Calculated properties

* amorphous HfO2 with 6.7×10¹⁴ OH/cm², reaction O-H* + MoOF4 → O-MoOF3* + HF, 1.19 nm² of surface per supercell: ωB97M-V//r²SCAN+rVV10 (remark: r2SCAN+rVV10 missed its lab check on barriers; one patch of a glass that a learned potential made; the products lie above the transition state; the saddle covers only part of the step) transition-state energy (relative to the separated reactants) -1.29 eV